Calculated properties

Within PBEsol+D3(BJ), ordered K2Se0.5S0.5 in P4/mmm, tetragonal (remark: doubtful: it includes the strain energy of another functional's geometry) is found to have an energy of mixing from K2S and K2Se in the Fm-3m structure of 3.546 meV/atom.